formula & system & method & remark & product-state length of the new Si-Cl bond [Å] \\
\hline
Si(100)-(2×1):Cl with one Cl on each dimer atom & etch step (*Ge)(*Si)(*SiCl)SiCl + Cl(g) → (*Si)(*SiCl)SiCl2 + *Ge• (Cl• breaking the Si-Ge back bond, from the Si side; Ge in place of one of the site's Si neighbours), 1.18 nm² surface cell & r²SCAN+rVV10 & other bonds change too & 2.07 \\